formula, case, functional, ΔE_mix vs. isostructural 2D BiSbS3 and 2D BiSbSe3 [meV/atom]
BiSbSeS2, two-dimensional (2D) nanosheet, SevenNet-0 (machine-learned potential), 3.596